Crystal; Symmetry; System; lab value; Theory; Remark; Result
cesium oxide Cs2O; No. 166; -; -; vdW-DF2; doubtful: it relaxed to a cell whose proportions differ from the given one's by over 8%; mean electron effective mass 0.31 m_e
zinc tin oxide ZnSnO2; No. 99; -; -; r2SCAN+rVV10; -; volume 16.6 Å³/atom
Co3Ni3Cd2C2; P4mm; +1% biaxial strain in the (110) plane; -; PBE; -; volume 11.5 Å³/atom
wurtzite SiC; -; started as wurtzite; SiC (phase not stated): Poisson's ratio = 0.19 (ceramic, sintered), Knoop hardness = 24.32 GPa (100 g load), longitudinal speed of sound = 12000 m/s (ceramic, sintered, typical value), transverse speed of sound = 7.49 km/s; PBEsol; -; "elastic constant C33 544.5 GPa; elastic constant C44 148.8 GPa; Poisson's ratio (Hill average) 0.178; Vickers hardness (empirical estimate) 27.64 GPa; longitudinal speed of sound in a polycrystal 12.09 km/s; transverse speed of sound in a polycrystal 7.560 km/s"